Crystal & Symmetry & Theory & ΔH$_f$ [eV/atom] \\
\hline
Zn$_4$H$_2$SCl$_4$ & Cmc2$_1$, No. 36 & DFT-r2SCAN & -0.89 \\